DFT results

HSE predicts that the (101) surface of Sc2ZrGa2 (space group P4/mbm, tetragonal) (12.3 Å thick film) (remark: doubtful: it includes the strain energy of another functional's geometry) has a specific surface energy of 1.47 J/m2. HSE gives Sr3Ca3Sn2Si (space group P-62c, hexagonal) (remark: doubtful: it includes the strain energy of another functional's geometry) a mixing energy relative to SrCaSn and SrCaSi in the P-62m structure of 3.377 meV atom⁻¹.